Calculated properties

Crystal & Case & Method & Remark & Result \\
\hline
OH on the bare aluminum (111) surface & coverage 0.91 per nm², intact & RPBE & the same calculation in r2SCAN+rVV10 missed its lab check & adsorption energy (negative if bound) -3.49 eV \\
monoclinic Ga$_{2}$O$_{3}$ & carbon atom occupying an oxygen lattice site paired with a magnesium atom occupying a gallium lattice site, in its lowest form at each charge & DD-r2SCAN & the pair may not be bound; the supercell may bias an open shell's anisotropy; not checked against measurements & slope of the formation energy with tensile biaxial strain in the (001) plane (charge -2, Fermi level at the valence band top) -249 meV/%; slope of the formation energy with tensile strain under uniaxial stress along [100] (charge -2, Fermi level at the valence band top) -73 meV/% \\